First-principles data

rev-vdW-DF2//r2SCAN+rVV10 predicts that the reaction PhCOOH → C7H5O2* + H* (by O-H scission, opening one of the surface's Si-O bonds; PhCOOH = benzoic acid) on methyl-functionalized amorphous SiO2 (model of SiOCH) with 2.8 Si-CH3/nm² and 1.4 OH/nm² (1.45 nm² of surface per supercell) (remark: r2SCAN+rVV10 missed its lab check on barriers; one patch of a glass that a learned potential made; the slab may have a lower form) has a reaction barrier from the adsorbed state of 1.60 eV and a TS energy relative to separated reactants of 0.79 eV. rev-vdW-DF2//r2SCAN+rVV10 gives the etch step (*Ge)2(*GeH)GeH + NH3(g) → (*Ge)(*GeH)GeH(NH2) + *GeH (NH3 breaking the Ge-Ge back bond) on Ge(100)-(2×1), with one H on each dimer atom (1.28 nm² cell) (remark: r2SCAN+rVV10 missed its lab check on barriers) an activation energy E_a with respect to the adsorbed reactant state of 1.65 eV, a barrier height relative to the separated reactants of 1.40 eV, an E_a,rev of 0.43 eV and an overall barrier height (largest energy of any state relative to any preceding state) of 1.65 eV. HSE06-D3(BJ)//r2SCAN+rVV10 predicts that the reaction Ge-H* + HfCl4 → Ge-Cl* + HfHCl3 on (2×1)-reconstructed Si0.5Ge0.5(100) with each dimer atom capped by one H (1.22 nm² of surface per supercell) (remark: r2SCAN+rVV10 missed its lab check on barriers; one random arrangement of the alloy) has a reaction barrier from the adsorbed state of 1.22 eV and a TS energy relative to separated reactants of 0.47 eV. rev-vdW-DF2//r2SCAN+rVV10 gives the reaction Ge2H6(g) → Ge2H5* + H* (dissociative adsorption) at the two atoms of one dimer (bare Si and bare Si) on otherwise Cl-covered Si(001)-2×1 (2.36 nm² cell) (remark: r2SCAN+rVV10 missed its lab check on barriers) a reaction barrier with respect to the adsorbed initial state of 0.30 eV, an E_TS relative to the separated reactants of -0.49 eV and an E_a,rev of 2.05 eV. rev-vdW-DF2//r2SCAN+rVV10 gives the reaction Al(CH3)3(g) → Al(CH3)2* + CH3* (dissociative adsorption; Al(CH3)2 goes to the N atom and CH3 to the Ga atom) at two top atoms that surface each other across a trough (bare Ga and bare N) on bare GaN(10-10) surface (slab model with a 1.32 nm² lateral cell) (remark: r2SCAN+rVV10 missed its lab check on barriers) an energy barrier measured from the adsorbed state of 0.08 eV, a transition state energy with respect to the isolated reactants of -1.72 eV and an E_a,rev of 0.42 eV. RPBE//r2SCAN+rVV10 gives the reaction H2O → OH* + H* (dissociative adsorption) on pristine Ru(0001) surface (slab model with a 1.01 nm² lateral cell) (remark: r2SCAN+rVV10 missed its lab check on barriers) an energy barrier measured from the adsorbed state of 0.89 eV, a transition state energy with respect to the isolated reactants of 0.74 eV and an E_a,rev of 1.03 eV. r2SCAN+rVV10 predicts that the etch step HBr(g) → Br (on 1 Ge) + H (on 1 O) (HBr splitting its H-Br bond, starting over Ge and O) on pristine (110) facet of rutile-phase GeO2 (simulation box with 1.07 nm² in-plane area) (remark: not checked against measurements; no saddle was found; sensitive to the slab's thickness) has a barrier height above the first point on the reaction path of 0.00 eV. rev-vdW-DF2//r2SCAN+rVV10 gives the reaction HfCl3* → HfCl2* + Cl* (further dissociation; following HfCl4 → HfCl3* + Cl*; the grafted Hf is bonded to three O of the surface) on clean α-Al2O3(0001) surface (slab model with a 1.37 nm² lateral cell) (remark: not checked against measurements; a lower path may exist) an activation energy relative to the initial point of the path of 2.22 eV and an E_a,rev of 0.85 eV. r2SCAN+rVV10 gives the reaction B(CH3)3(g) → B(CH3)2* + CH3* (dissociative adsorption; B(CH3)2 goes to the C atom and CH3 to the Si atom) at an atom of a step's edge and a top atom bonded to it (bare C and bare Si) on otherwise H-covered 4H-SiC(0001) with bilayer steps (2.62 nm² cell) (remark: this method missed its lab check on barriers) an energy barrier measured from the adsorbed state of 0.10 eV, a transition state energy with respect to the isolated reactants of -0.39 eV, an E_a,rev of 2.11 eV and an energetic span δE, max(E_j − E_i) with state j after state i of 0.10 eV. rev-vdW-DF2//r2SCAN+rVV10 predicts that the reaction Ru(C5H5)* + H2 → RuH* + CpH on hydroxylated monoclinic ZrO2(-111), with 4.5 bridging OH per nm², carrying the product of O-H* + RuCp2 → O-Ru(C5H5)* + CpH (1.33 nm² of surface per supercell) (remark: not checked against measurements; a lower path may exist; the precursor's own reaction is doubtful) has a reaction barrier from the adsorbed state of 2.14 eV and a TS energy relative to separated reactants of 2.09 eV. r2SCAN+rVV10 gives the reaction SiMe2(nOct)(NMe2) → SiMe2(nOct)* + NMe2* (SiMe2(nOct)(NMe2) = (dimethylamino)dimethyl(octyl)silane) on pristine W(110) (1.48 nm² of surface per supercell) (remark: this method missed its lab check on barriers; a lower path may exist; crowded by its periodic images) a reaction barrier from the adsorbed state of 0.69 eV and a TS energy relative to separated reactants of -1.57 eV. r2SCAN+rVV10 gives the reaction O-Ti(OiPr)3* + H2O → O-Ti(OH)(OiPr)2* + iPrOH (co-reactant's ligand exchange; following O-H* + Ti(OiPr)4 → O-Ti(OiPr)3* + iPrOH; the grafted Ti is bonded to one O and one OH of the surface) on a-InGaZnO4 with 6.9 OH/nm² (slab model with a 1.16 nm² lateral cell) (remark: this method missed its lab check on barriers; one patch of a glass that a learned potential made) an energy barrier measured from the adsorbed state of 0.95 eV, a transition state energy with respect to the isolated reactants of -0.04 eV, an E_a,rev (from adsorbed products) of 0.42 eV and a max(E_j − E_i) over all states i and later states j of the reaction path, including the desorbed state of 1.13 eV. HSE06-D3(BJ)//r2SCAN+rVV10 gives the reaction O-H* + Hf(NMe2)4 → O-Hf(NMe2)3* + HNMe2 (Hf(NMe2)4 = tetrakis(dimethylamido)hafnium) on β-Si3N4(0001) surface terminated with 6.0 OH nm⁻² and 6.0 NH nm⁻² (1.50 nm² of surface per supercell) (remark: r2SCAN+rVV10 missed its lab check on barriers; a lower path may exist; the slab has a lower form) a reaction barrier from the adsorbed state of 0.03 eV and a TS energy relative to separated reactants of -1.00 eV. r2SCAN+rVV10 predicts that the etch step *Co + *Cl → CoCl(g) (the Co is an adatom, and takes Cl from the terrace) on Co(0001) with its terrace covered by 1.2 Cl per nm² (periodic surface cell, 0.84 nm² in area) (remark: not checked against measurements) has a forward activation energy of 0.28 eV and a reverse activation barrier relative to the adsorbed products of 0.13 eV. RPBE//r2SCAN+rVV10 gives the reaction H2 → H* + H* on non-crystalline RuO2 skin on Ru(0001) carrying 3.8 OH groups per nm² (native oxide of ruthenium, modelled) (1.57 nm² of surface per supercell) (remark: r2SCAN+rVV10 missed its lab check on barriers; its electronic state is in doubt; one patch of a glass that a learned potential made) a reaction barrier from the adsorbed state of 0.09 eV and a TS energy relative to separated reactants of 0.28 eV. RPBE//r2SCAN+rVV10 predicts that the etch step *HfF4 + HCl(g) → *HfF4-Cl + H (on 1 O) (HCl splitting its H-Cl bond) on fluorinated monoclinic HfO2(-111), with 18.3 F per nm² (at a site where one Hf atom starts bonded to O at 1.96, O at 1.98, O at 2.22, F at 2.01, F at 2.05, F at 2.14, F at 2.34 Å, 1.31 nm² cell) (remark: not checked against measurements; the surface is metastable, as it has a lower form) has an energy barrier from the adsorbed state of 1.62 eV, a TS energy relative to separated reactants of 1.88 eV, a reverse reaction barrier of -0.07 eV and a highest overall barrier between any state and a later state on the energy profile of 1.95 eV. RPBE//r2SCAN+rVV10 predicts that the reaction triazole → C2H2N3* + H* (by N-H scission, on the surface's metal atoms; triazole = 1,2,4-triazole) on pristine (100) surface of TiN (1.16 nm² of surface per supercell) (remark: r2SCAN+rVV10 missed its lab check on barriers; its electronic state is in doubt) has a reaction barrier from the adsorbed state of 1.19 eV. HSE06-D3(BJ)//r2SCAN+rVV10 gives the reaction N-H* + Hf(MeCp)2Me2 → N-Hf(MeCp)2Me* + CH4 (with that N pulled off the surface in the product's settled form, so that the unit has no bond to the surface; Hf(MeCp)2Me2 = dimethylbis(methylcyclopentadienyl)hafnium) on AlN(0001), with NH2 on three in four of the top Al atoms and NH3 on the rest (1.00 nm² cell) (remark: r2SCAN+rVV10 missed its lab check on barriers; the polar slab has an unscreened field; the saddle covers only part of the step) a reaction barrier from the adsorbed state of 2.23 eV and a TS energy relative to separated reactants of 1.43 eV. rev-vdW-DF2//r2SCAN+rVV10 gives the reaction [C5H4N]* + Mo(NtBu)2(NMe2)2 → NMe2* + [C5H4N]Mo(NtBu)2(NMe2)* (Mo(NtBu)2(NMe2)2 = bis(tert-butylimido)bis(dimethylamido)molybdenum) at a full inhibitor layer of pyridine (bound by pyridine → C5H4N* + ½ H2; 4.6 per nm²), less one molecule per cell, on bare Mo(110) (1.54 nm² cell) (remark: not checked against measurements; from a constrained structure, not a true saddle; its electronic state is in doubt) a reaction barrier from the adsorbed state of 2.09 eV.